Within PBEsol on r²SCAN geometries, a Zr substitutional on Hf in HfN in Fm-3m (element-rich limits at μi = μi(pure element) or where a vacancy formation energy reaches zero, other compounds neglected) (remark: not checked against measurements) is found to have a heat of solution of bulk zirconium at the Hf-rich limit of -0.50 eV and a heat of solution of bulk zirconium at the N-rich limit of -2.40 eV. A Be substitutional on W in WN in Pm-3m (element-rich limits at μi = μi(pure element) or where a vacancy formation energy reaches zero, other compounds neglected) was studied in optB86b-vdW on r²SCAN geometries (remark: not checked against measurements), where its heat of solution of bulk beryllium at the W-rich limit equals 1.96 eV and its heat of solution of bulk beryllium at the N-rich limit equals 0.87 eV. A Ca substitutional on Si in ZrSi₂ in Cmcm (most favorable crystallographically distinct site, rich conditions limited only by the pure elements or spontaneous vacancies, no other intermetallics or compounds included) was studied in RPBE on r²SCAN geometries (remark: not checked against measurements), where its heat of solution of bulk calcium at the Zr-rich limit equals 1.36 eV and its heat of solution of bulk calcium at the Si-rich limit equals 2.19 eV. Sn on C's site in Ti3SiC2 in P63/mmc was studied in optB86b-vdW on r²SCAN geometries (remark: not checked against measurements), where its Sn impurity formation energy, referenced to bulk Sn and diamond equals 7.11 eV. An Ag substitutional on Al in ScAl in Pm-3m (element-rich limits at μi = μi(pure element) or where a vacancy formation energy reaches zero, other compounds neglected) was studied in optB86b-vdW on r²SCAN geometries (remark: not checked against measurements), where its heat of solution of bulk silver at the Sc-rich limit equals -0.57 eV and its heat of solution of bulk silver at the Al-rich limit equals 0.39 eV. the Ni interstitial defect in hydrogenated amorphous silicon nitride with excess Si (SiN:H, 13 at.% H) (charge state 0, ground-state site in each structural model, averaged over models) was studied in r2SCAN meta-GGA (remark: not checked against measurements; the glass is a bond-switching model; the glass settled further in some cells), where its solution energy referenced to bulk Ni equals 0.79 eV and its E_sol (ref. free Ni atom) equals -3.80 eV. An Os substitutional on Al in RhAl in Pm-3m was studied in RPBE on r²SCAN geometries (remark: not checked against measurements), where its Os impurity formation energy, referenced to bulk Os and bulk Al equals 4.31 eV. An Ir substitutional on Pt in PtAl₂ in Fm-3m (element-rich limits at μi = μi(pure element) or where a vacancy formation energy reaches zero, other compounds neglected) was studied in RPBE on r²SCAN geometries (remark: not checked against measurements), where its heat of solution of bulk iridium at the Pt-rich limit equals 0.54 eV and its heat of solution of bulk iridium at the Al-rich limit equals -2.10 eV. Within HSE06 on r²SCAN geometries, the Ga interstitial defect in hydrogenated amorphous silicon nitride with excess Si (SiN:H, 13 at.% H) (net charge +1, Fermi energy at midgap, cell average over ground-state sites) (remark: not checked against measurements; the glass is a bond-switching model) is found to have an E_sol (ref. free Ga atom) of -1.31 eV. Within HSE06 on r²SCAN geometries, Co interstitial in a-Al₂SiO₅ (net charge -1, Fermi energy at midgap, cell average over ground-state sites) (remark: not checked against measurements; a learned potential made the glass) is found to have an E_sol (ref. free Co atom) of 0.18 eV. Within optB86b-vdW on r²SCAN geometries, an Ir substitutional on Ta in TaN in P-6m2 (element-rich limits at μi = μi(pure element) or where a vacancy formation energy reaches zero, other compounds neglected) (remark: not checked against measurements; may not be converged with the cell's size) is found to have a heat of solution of bulk iridium at the Ta-rich limit of 4.87 eV and a heat of solution of bulk iridium at the N-rich limit of 2.20 eV. Within r2SCAN meta-GGA, a Nb substitutional on Ni in NiSi₂ in Fm-3m (remark: not checked against measurements) is found to have a Nb impurity formation energy, referenced to bulk Nb and bulk Ni of 2.91 eV. Within optB86b-vdW on r²SCAN geometries, Ca on Ni's site in Ni2Al3 in P-3m1 (rich limits set by the pure elements or spontaneous vacancies, ignoring other compounds) (remark: not checked against measurements) is found to have a heat of solution of bulk calcium at the Ni-rich limit of 4.42 eV and a heat of solution of bulk calcium at the Al-rich limit of 2.88 eV. Within PBEsol on r²SCAN geometries, an Al substitutional on Si in NbSi₂ in P6₂22 (remark: not checked against measurements) is found to have an Al impurity formation energy, referenced to bulk Al and bulk Si of 0.42 eV. Within HSE06 on r²SCAN geometries, Sn interstitial in a-La₂O₃ (net charge +1, Fermi energy at midgap, cell average over ground-state sites) (remark: not checked against measurements; a learned potential made the glass; charge or spin leaves the guest in some cells; the glass settled further in some cells; this method may prefer other sites) is found to have an E_sol (ref. free Sn atom) of -2.41 eV. Within RPBE on r²SCAN geometries, interstitial Ga in Ta₄N₃ in I4/mmm (vacancy-ordered rock-salt structure) (remark: not checked against measurements) is found to have a solution energy of Ga relative to bulk Ga of 4.55 eV. an interstitial Sn impurity in a-Si:H with hydrogen concentration of 10 at.% (charge state 0, ground-state site in each structural model, averaged over models) was studied in PBEsol on r²SCAN geometries (remark: not checked against measurements; a learned potential made the glass; the glass settled further in some cells; this method may prefer other sites), where its solution energy referenced to bulk Sn equals 0.24 eV and its E_sol (ref. free Sn atom) equals -3.33 eV. an extra Ag atom in amorphous Ru72B28 (relaxed from the largest voids, mean over sites) was studied in r2SCAN meta-GGA (remark: not checked against measurements; a learned potential made the glass), where its solution energy referenced to bulk Ag equals 2.29 eV and its saddle-point solution energy of the lowest-barrier hop vs. bulk Ag equals 4.41 eV. Within PBEsol on r²SCAN geometries, K on Si's site in CoSi2 in Fm-3m (rich limits set by the pure elements or spontaneous vacancies, ignoring other compounds) (remark: not checked against measurements) is found to have a heat of solution of bulk potassium at the Co-rich limit of 5.17 eV and a heat of solution of bulk potassium at the Si-rich limit of 6.04 eV. One Ar atom in glassy SiO_x at x = 1.5 (Si₄₄O₆₆ structural model) (most favorable site in one cell, center to nearest glass atom 3.1 Å before insertion, shortest contact after insertion 3.13 Å for Ar–O) was studied in PBE0-D3(BJ) on r²SCAN+rVV10 geometries (remark: not checked against measurements; the glass is a bond-switching model), where its solution energy (relative to the free gas, negative if bound) equals -0.21 eV. Within PBEsol on r²SCAN geometries, an Y substitutional on Al in RuAl in Pm-3m (element-rich limits at μi = μi(pure element) or where a vacancy formation energy reaches zero, other compounds neglected) (remark: not checked against measurements) is found to have a heat of solution of bulk yttrium at the Ru-rich limit of 0.58 eV and a heat of solution of bulk yttrium at the Al-rich limit of 1.83 eV. An Os substitutional on Zr in ZrB₂ in P6/mmm was studied in optB86b-vdW on r²SCAN geometries (remark: not checked against measurements; may not be converged with the cell's size), where its Os impurity formation energy, referenced to bulk Os and bulk Zr equals 5.12 eV. Mg interstitial in a-WSi₂ (largest-void insertion with ionic relaxation, mean of the per-site values) was studied in PBEsol on r²SCAN geometries (remark: not checked against measurements; a learned potential made the glass), where its solution energy referenced to bulk Mg equals 0.01 eV. Interstitial In in Nb₄N₃ in I4/mmm was studied in optB86b-vdW on r²SCAN geometries (remark: not checked against measurements), where its solution energy of In relative to bulk In equals 7.30 eV. Within RPBE on r²SCAN geometries, Pt interstitial in a-Ti₃₅Al₁₅N₅₀ (largest-void insertion with ionic relaxation, mean of the per-site values) (remark: not checked against measurements; a learned potential made the glass; the glass settled further at some sites) is found to have a solution energy referenced to bulk Pt of 0.18 eV. Ti interstitial in a-AlN (net charge +1, Fermi energy at midgap, cell average over ground-state sites) was studied in PBEsol on r²SCAN geometries (remark: not checked against measurements; a learned potential made the glass; an electronic state is unsure), where its solution energy referenced to bulk Ti equals 0.11 eV and its E_sol (ref. free Ti atom) equals -5.72 eV. an extra Zn atom in amorphous W4N (relaxed from the largest voids, mean over sites) was studied in RPBE on r²SCAN geometries (remark: not checked against measurements; a learned potential made the glass), where its solution energy referenced to bulk Zn equals 0.95 eV. Within r2SCAN meta-GGA, substitutional Fe in Ag in Fm-3m (remark: not checked against measurements) is found to have a solution energy of Fe relative to bulk Fe of 1.22 eV. Within r2SCAN meta-GGA, interstitial S in RuO₂ in P4₂/mnm (ground-state interstitial configuration, 3 O nearest neighbours of S, Ru host atoms displaced from ideal positions, μ_S from S₂ gas) (remark: not checked against measurements; run without spin, though r2SCAN would give the crystal moments) is found to have an energy of solution ΔE_sol (ZPE not included) of 2.83 eV and a ZPE-corrected solution energy of 2.92 eV. Interstitial C in Ta₅N₆ in P6₃/mcm (lowest-energy site, kick-out configuration with C on the N site, C coordinated by 1 N, host N displaced from lattice sites, C from CH₄ releasing H₂) was studied in r²SCAN+rVV10 on rescaled r²SCAN geometries (remark: not checked against measurements; the real crystal is probably full of vacancies, unlike this ideal one), where its energy of solution ΔE_sol (ZPE not included) equals 5.02 eV and its solution energy including r2SCAN zero-point energy equals 4.49 eV. Within PBEsol on r²SCAN geometries, Rh on C's site in NbC in Fm-3m (remark: not checked against measurements; the ideal crystal is unstable in this method) is found to have a Rh impurity formation energy, referenced to bulk Rh and diamond of 3.45 eV. Interstitial Be in Hf in P6₃/mmc was studied in r2SCAN meta-GGA (remark: not checked against measurements), where its solution energy of Be relative to bulk Be equals 1.76 eV.